{"formula": "Si2ON2", "sg": "No. 36", "case": "erbium atom occupying a silicon lattice site", "xc": "HSE06", "remark": "the host's gap may be too narrow; not checked against measurements; 4f levels left out", "charge-state transition level (0/-) referenced to the VBM [eV]": 0.96, "charge-state transition level (0/-) under the CBM [eV]": 5.64}
{"formula": "e + RuH2(CO)2 → H + RuH(CO)2+ + 2e (dissociative ionization, gas phase)", "xc": "ωB97M-V//ωB97X-D3(BJ)", "remark": "not checked against measurements", "thermodynamic threshold energy at 0 K [eV]": 10.24}
{"formula": "gas-phase reaction Mg(NHMe)2 → Mg(NHMe) + NHMe", "xc": "ωB97M-V//PBE0-D3(BJ)", "remark": "not checked against measurements", "BDE_298 [kJ mol⁻¹]": 314.1, "free energy change ΔG for the reaction at 298 K, 1 bar [kJ mol⁻¹]": 266, "free energy change ΔG for the reaction at 500 K, 1 bar [kJ mol⁻¹]": 231, "free energy change ΔG for the reaction at 700 K, 1 bar [kJ mol⁻¹]": 196}
{"formula": "trimethylsilylated α-cristobalite SiO2(101) (2.4 OSiMe3/nm², 2.4 OH/nm²)", "case": "C atom (in C3H6O2; bonded to 3 H and C) of reacted EtCOOH (turned into C4H9O2 (with CH3 from the slab, on Si)), surface coverage 0.61 nm⁻²", "xc": "r2SCAN on r2SCAN+rVV10 geometries", "remark": "one of several forms of this termination; other products may be lower", "C Bader charge (ground state) [e]": 0.01, "QTAIM charge of C in the presence of the core hole, including the hole's charge [e]": -1.12, "Bader electrons gained by the adsorbate upon core-hole creation (overestimates the charge transfer)": 0.12}
{"formula": "bare TiN(100) surface", "case": "reaction Ru(EtCp)(dmpd) → Ru(EtCp)* + dmpd* (Ru(EtCp)(dmpd) = (2,4-dimethylpentadienyl)(ethylcyclopentadienyl)ruthenium) at a full inhibitor layer of aniline (bound by aniline → C6H6N* + ½ H2; 4.5 per nm²), less one molecule per cell,, 1.78 nm² supercell, gas pressure 10 Pa", "xc": "transition-state theory on r2SCAN+rVV10", "remark": "not checked against measurements; a structure isn't fully relaxed; from a constrained structure, not a true saddle; its electronic state is in doubt; the inhibitors move aside, over an unknown barrier; with estimated vibrations", "Arrhenius parameter E_a for the rate constant from the adsorbed state at 250 °C [eV]": 4.27, "log10(A / s⁻¹) for the reaction from the adsorbed state at 250 °C": 13.6, "decadic logarithm of the rate coefficient in s⁻¹ for reaction out of the adsorbed state at 250 °C": -27.6}
{"formula": "reaction SiFClI2(g) + e⁻ → SiFI2(g) + Cl⁻(g)", "xc": "PBE0-D3(BJ)//ωB97X-D3(BJ)", "remark": "not checked against measurements", "thermodynamic threshold energy at 0 K [eV]": 0.90}
{"formula": "substitutional Cl at the O site in a-InGaZnO with In:Ga:Zn = 1:2:1", "case": "at an O site originally bonded to Ga at 1.84 Å, Zn at 1.88 Å, Ga at 1.88 Å, Fermi level at the conduction band minimum, against ½Cl2 and ½O2", "xc": "r2SCAN", "remark": "a learned potential made the glass; not checked against measurements; one site in one model; may include the glass's own relaxation; in a larger cell the conduction band may take its electrons; the ion has left its site, so it's more like an interstitial near a neutral vacancy; includes a lasting rearrangement of the glass", "formation energy in charge state -1 [eV]": 4.01}
{"formula": "clean Ru(0001)", "case": "reaction AlH3(NMe3) → AlH2(NMe3)* + H* (AlH3(NMe3) = trihydrido(trimethylamine)aluminium) at a full inhibitor layer of aniline (bound by aniline → C6H6N* + ½ H2; 1.9 per nm²), less one molecule per cell,, surface cell area 1.57 nm²", "xc": "r2SCAN+rVV10", "remark": "not checked against measurements", "TS energy relative to separated reactants [eV]": -4.20, "activation barrier relative to the adsorbed state [eV]": 0.11, "transition-state destabilization by the inhibitor (positive if raised), inhibited minus uninhibited surface at their respective best sites [eV]": 0.38, "reaction energy from the separated reactants to the adsorbed products [eV]": -4.25}
{"formula": "gas-phase dissociative ionization e⁻ + TaCl4(SMe) → TaCl4 + SMe⁺ + 2 e⁻", "xc": "ωB97M-V//ωB97X-D3(BJ)", "remark": "not checked against measurements", "thermodynamic threshold energy at 0 K [eV]": 11.80}
{"formula": "InGaZnO4 (amorphous)", "case": "Zn atom (with a share of the trapped electrons; neighbours O at 1.97 and 2.07 Å; H at 2.02 Å; nearest metal In at 2.75 Å; 1.91 Å from the defect) at an O vacancy holding one H (charge -1; as H on metal; the missing O was bonded to 1 Ga and 2 Zn; nearest metals Ga at 1.7 Å, Zn at 1.9 Å, Zn at 2.1 Å, Ga at 3.2 Å and Ga at 3.6 Å)", "xc": "HSE06 ΔSCF on r2SCAN geometries", "remark": "not checked against measurements; a learned potential made the glass; it may ionize in a larger cell; metals trap two of the electrons, and in HSE06 such forms are almost never as stable as charge +1; without the cell's charged background, about 0.2 eV higher per unit of positive charge", "Zn 2p XPS binding energy shift vs. the mean over Zn atoms in the defect-free film [eV]": 0.15}
{"formula": "reaction SeHCl(g) + e⁻ → SeH⁻(g) + Cl(g)", "xc": "CCSD(T)//ωB97X-D3(BJ)", "remark": "not checked against measurements", "thermodynamic threshold energy at 0 K [eV]": 0.33}
{"formula": "amorphous In-Ga-Zn-O (In:Ga:Zn = 1:1:2)", "case": "Zn atom (bonded to 4 O at 1.94 to 2.05 Å), defect-free, melt-quenched sample 4", "xc": "HSE06 on r2SCAN geometries", "remark": "such values missed their lab check; a learned potential made the glass", "C_Q(⁶⁷Zn) [MHz]": 18.9}
{"formula": "interstitial H in amorphous In-Ga-Zn oxide (In:Ga:Zn = 3:2:1)", "case": "174-atom sample no. 5", "xc": "HISS + transition-state theory with r2SCAN prefactors", "remark": "a learned potential made the glass; the activation energy is too high, to judge by measurements", "log₁₀ D_q (cm² s⁻¹), q = +1, at 100 °C": -16.0, "log₁₀ D_q (cm² s⁻¹), q = +1, at 200 °C": -12.9, "log₁₀ D_q (cm² s⁻¹), q = +1, at 300 °C": -10.9, "log₁₀ D_q (cm² s⁻¹), q = +1, at 400 °C": -9.5}
{"formula": "HfO2, tetragonal, S.G. P42/nmc, cation sites 6.25% Mg and 12.5% Ta", "case": "relaxed lattice parameters and positions (zero stress), one Hf26Ta4Mg2O64 SQS, no configurational averaging", "xc": "r2SCAN", "remark": "the same calculation in r2SCAN+rVV10 missed its lab check; the tetragonal cell is distorted, and is tetragonal only on average; functionals disagree widely", "ε_r^S (static, mean)": 42.9, "lowest principal static dielectric constant at constant strain": 18.8, "middle principal static relative permittivity at fixed strain": 50.7, "ε_max^S (static, largest principal value)": 59.3}
{"formula": "loss of H⁺ from the neutral complex [WO2F2(H2O)2] to give [WO2F2(OH)(H2O)]⁻ in water", "xc": "r2SCAN-D4/SMD//B3LYP-D4 with no outer waters and a literature proton hydration energy", "remark": "the same calculation in ωB97M-V/SMD missed its lab check; the method's mean absolute error on like measurements is 4.0 log units", "acid dissociation constant (pKa) at 25 °C": -0.5}
{"formula": "the gas-phase dissociation GaMe2(iPr)⁺ → GaMe2⁺ + iPr", "xc": "ωB97M-V//ωB97X-D3(BJ)", "remark": "not checked against measurements", "reaction energy for dissociation at 0 K [eV]": 0.97}
{"formula": "gas-phase reaction HfCp(NMe2)3 → HfCp(NMe2)2 + NMe2", "xc": "ωB97M-V//PBE0-D3(BJ)", "remark": "not checked against measurements", "BDE_298 [kJ mol⁻¹]": 376.3, "free energy change ΔG for the reaction at 298 K, 1 bar [kJ mol⁻¹]": 317, "free energy change ΔG for the reaction at 500 K, 1 bar [kJ mol⁻¹]": 276, "free energy change ΔG for the reaction at 700 K, 1 bar [kJ mol⁻¹]": 237}
{"formula": "AlCl3 on unpassivated CoSi2(111), Si-Co-Si trilayer-terminated", "case": "molecularly adsorbed at 0.91 per nm²", "xc": "r2SCAN+rVV10", "deformation energy of the surface [eV]": 0.11, "E_def(adsorbate) [eV]": 1.80, "adsorbate-surface interaction energy relative to the deformed fragments [eV]": -3.72, "non-local van der Waals contribution to the adsorption energy [eV]": -0.43, "ZPE change on adsorption [eV]": 0.01, "maximum harmonic frequency of the adsorbate [cm-1]": 527}
{"formula": "La-doped wurtzite Al0.67Sc0.33N with La on 8.33% of cation sites", "case": "(0001) film, equibiaxial strain 0%, one SQS realization, cell contents Al28Sc16La4N48", "xc": "r2SCAN+rVV10", "average Bader charge of Al [e]": 2.49, "average Bader charge of Sc [e]": 1.87, "average Bader charge of La [e]": 1.79, "average Bader charge of N [e]": -2.22}
{"formula": "a-Ta2O5 (4.7 OH/nm²)", "case": "reaction O-H* + Mo(NMe2)4 → O-Mo(NMe2)3* + HNMe2 (with further changes of bonds; Mo(NMe2)4 = tetrakis(dimethylamido)molybdenum), surface cell area 1.27 nm²", "xc": "r2SCAN+rVV10", "remark": "this method missed its lab check on barriers; a spin crossing wasn't calculated; one patch of a glass that a learned potential made; the path was followed in a higher electronic state; the slab has a lower form", "activation barrier relative to the adsorbed state [eV]": 1.03, "TS energy relative to separated reactants [eV]": -0.80}
{"formula": "CO/NiSi(111), Ni/Si-terminated surface", "case": "supercell area of 1.16 nm²", "xc": "rev-vdW-DF2", "work function for an areal density of 6.9 adsorbates per nm² [eV]": 5.55, "mean net charge per adsorbate from Bader analysis, coverage 6.9 per nm² [e]": -0.87, "work function for an areal density of 8.6 adsorbates per nm² [eV]": 5.61, "mean net charge per adsorbate from Bader analysis, coverage 8.6 per nm² [e]": -0.75, "work function for an areal density of 10.4 adsorbates per nm² [eV]": 5.92, "mean net charge per adsorbate from Bader analysis, coverage 10.4 per nm² [e]": -0.51}
{"formula": "Al", "sg": "Fm-3m", "case": "Ge on Al's site at the top of the slip by 1/6[11-2] on (111)", "xc": "r2SCAN", "remark": "not checked against measurements", "segregation energy at the site closest to the fault plane (negative = bound) [eV]": -0.113, "change in fault energy per 1% of sites, estimated for a dilute random solid solution [mJ/m²]": -6.4}
{"formula": "BF3 adsorbed on AlN(0001) with NH2 on 3/4 of the top Al atoms and NH3 on the remaining 1/4", "case": "molecularly adsorbed at 1.00 per nm²", "xc": "HSE06-D3//r2SCAN+rVV10", "remark": "not checked against measurements; the slab has an unscreened polarization field", "binding energy to the surface (negative if bound) [eV]": -1.11}
{"formula": "gas-phase dissociative ionization e⁻ + Mo(NtBu)Br → MoBr + NtBu⁺ (rearranged) + 2 e⁻", "xc": "ωB97M-V//ωB97X-D3(BJ)", "remark": "not checked against measurements", "thermodynamic threshold energy at 0 K [eV]": 10.44}
{"formula": "o-Hf0.5Zr0.5O2(100)/a-SiO2 heterostructure", "case": "Si atom (bonded to 3 O at 1.61 to 1.65 Å and 1 Si at 2.34 Å; 3.3 Å from the defect's centre; 1.6 Å into the amorphous SiO2 from the interface) at an O vacancy (charge 0; 0.7 Å into the amorphous SiO2 from the interface) in a stack", "xc": "HSE06", "remark": "one small model of the interface; the alloy is an ordered stand-in; atoms move off their sites", "Si IAO charge (ground state) [e]": 1.36}
{"formula": "isolated neutral Be–Zn diatomic system", "case": "for the lowest state found, signed by the polarity of the zinc end", "xc": "scalar-relativistic r2SCAN", "dipole at 0.35 Å internuclear separation [D]": -1.94, "dipole at 0.4 Å internuclear separation [D]": -2.27, "dipole at 0.45 Å internuclear separation [D]": -2.64, "dipole at 0.5 Å internuclear separation [D]": -2.92, "dipole at 0.6 Å internuclear separation [D]": -2.34, "dipole at 0.7 Å internuclear separation [D]": -1.21}
{"formula": "interstitial B at the Σ3 (112)[1-10] symmetric tilt grain boundary in CsCl-type NiAl", "case": "one solute atom per 0.80 nm²", "xc": "PBEsol", "remark": "not checked against measurements", "segregation energy for the energetically preferred site, interstitial solute in bulk NiAl as reference (negative = stable segregation) [eV]": -1.82}
{"formula": "interstitial B at the coincidence interface of tetragonal MoSi2(110) with β-Si3N4(0001)", "case": "most stable site, solute coverage 1 atom per 0.53 nm², 3:1 coincidence cell, 29.9° rotation, Si3N4 strained 3.1% and 2.8%", "xc": "r2SCAN", "remark": "an idealized interface, with no sites tried inside the Si3N4", "shortest B-N distance from the solute [angstrom]": 1.37, "Bader charge of the boron solute [e]": 0.50, "Voronoi polyhedral volume of the B solute atom [Å³]": 11.5}
{"formula": "a Si dangling bond (backed by two C and one N) near the interface of nitrided SiO2 on 4H-SiC(11-20)", "case": "0.6 Å into the 4H-SiC from interface 1, total charge +1, reaction: among the atoms of Si-H, a step that forms C-H", "xc": "HSE06 + transition-state theory with a kT/h prefactor", "remark": "one path at one site in one model; a more direct path may be much lower; the end differs between HSE06 and r2SCAN; this method missed its lab check", "log10 of the ZPE-corrected reverse rate constant in s⁻¹ at 125 °C": 10.9, "log10 of the ZPE-corrected reverse rate constant in s⁻¹ at 400 °C": 11.9}
{"formula": "perovskite SrZrO3", "case": "(001) film at -2% biaxial strain, space group P21/m, pseudocubic axes a ≤ b", "xc": "LDA", "remark": "the same calculation in r2SCAN+rVV10 missed its lab check; r2SCAN+rVV10 missed a lab check of how strain shifts anatase's soft mode", "soft-mode wavenumber along a [cm-1]": 155, "soft-mode wavenumber along b [cm-1]": 124, "soft-mode wavenumber along c [cm-1]": 155, "ratio of the soft-mode dielectric strength to the ionic permittivity along a": 0.18, "fraction of the b-axis ionic permittivity due to the soft mode": 0.13, "fraction of the c-axis ionic permittivity due to the soft mode": 0.21}
{"formula": "ligand exchange reaction [In(H2O)6]³⁺ + C6H5O⁻ → [In(C6H5O)(H2O)5]²⁺ + H2O in water", "case": "ligand, in any protonation state: phenolate", "xc": "DLPNO-CCSD(T)/CBS//B3LYP-D4 plus ωB97M-V/SMD solvation with no outer waters", "remark": "the same calculation in ωB97M-V/SMD missed its lab check; the method's mean absolute error on like measurements is 9.5 log units", "log10 K_assoc at T = 25 °C": 16.1}
{"formula": "Mg-doped wurtzite ZnO with Mg on 33.3% of cation sites", "case": "(0001) film, equibiaxial strain 0%, one SQS realization, cell contents Zn32Mg16O48", "xc": "PBEsol", "remark": "not checked against measurements", "c-axis longitudinal acoustic velocity with piezoelectric stiffening [km s⁻¹]": 6.70}